Formula, Space group, System, Method, Remark, Result
Mn2Co5Si, Pbam, -, PBEsol+DMFT, "doubtful: the cells may differ in a second way, such as a distortion that only some of them made, so their differences needn't come from the stated change", largest screened d-shell local moment in the paramagnetic phase 3.168 μ_B; largest instantaneous d-shell moment m_inst 3.416 μ_B
Mn2AlZn, P4/mmm, -, r²SCAN, -, electronic density of states near the Fermi level (within about 0.2 eV) 0.567 states/eV per atom; average Fermi velocity 4.381 10⁵ m/s; spin polarisation near the Fermi level -8.32 %; largest on-site spin moment 3.003 μ_B
GeF2O3S2, P3_121, -, r²SCAN+D3(BJ), -, ρ_calc 2.628 g/cm3; average distance from each atom to its closest neighbor 1.619 Å; a-axis length 6.638 Å; c-axis length 11.06 Å; average distance from the Ge site to its 2 nearest neighbors 1.746 Å
IrAgCoCu, P3m1, on the lattice of IrRhCoCu, LDA, -, electronic density of states near the Fermi level (within about 0.2 eV) 1.020 states/eV per atom; average Fermi velocity 2.885 10⁵ m/s; spin polarisation near the Fermi level -7.00 %; largest on-site spin moment 1.317 μ_B